TiFeGe in I4/mmm | DFT (r2SCAN) | net magnetic moment 0.84 μB per atom
hexagonal AgLa5Sn3 in P6_3/mcm | DFT (r2SCAN) | mean Bader charge (La) 1.26 e | mean Bader charge (Ag) -0.83 e | mean Bader charge (Sn) -1.82 e
monoclinic S2Se2Y3 in C2/m | r2SCAN+rVV10 | nearest neighbours (Y–S) 2.68 Å | nearest neighbours (Y–Se) 2.86 Å
cubic Ag3S4Ta in P-43m | r2SCAN+rVV10 | mean Bader charge (Ag) 0.40 e | mean Bader charge (Ta) 1.95 e | mean Bader charge (S) -0.78 e
triclinic CuMn2O9Sr4 in P1 | hybrid DFT (HSE06) | calculated least direct gap 3.71 eV
orthorhombic AuCa6Pt5 in Immm | DFT (r2SCAN) | unscreened plasma energy of free electrons 4.41 eV | least unscreened plasma energy over polarisations 4.34 eV | lowest plasmon 10.42 eV | plasmonic quality −ε1/ε2 at 633 nm 1.1 | sunlight absorbed by an opaque piece 34 % | daylight through a 10 nm film 33 %
orthorhombic BPd3Pt in Imma | DFT (r2SCAN) | width of hyperbolic range 0.00 eV | mean interband ε2 from 800 to 2500 nm 42
triclinic C25H27N3O4 in P1 | r2SCAN+rVV10 | bulk over shear modulus 3.27 | longitudinal sound speed 3.43 km/s | transverse sound speed 1.60 km/s | mean sound speed 1.80 km/s | Debye temperature 257 K | minimum lattice thermal conductivity 0.84 W/(m K)